First-principles data

When an O atom (bonded to 2 In and 1 Ga; to 2 In, 1 Ga and 1 Zn without the defect; 3.18 Å from the defect) at an O vacancy holding one H (charge +1; as H on metal; the missing O was bonded to 1 In and 3 Zn; nearest metals Zn at 1.9 Å, In at 1.9 Å, Zn at 2.0 Å, Zn at 3.1 Å and Zn at 3.2 Å) in amorphous InGaZnO4 of low density (4.75 g/cm³) is calculated with r2SCAN (remark: not checked against measurements; a learned potential made the glass; without the cell's charged background, about 0.2 eV higher per unit of positive charge; with the core hole its sign may differ), the O 1s binding energy shift without final-state effects, relative to the O average in the defect-free film is -0.18 eV and the defect-induced initial-state shift in the O 1s binding energy of the same atom is -0.31 eV.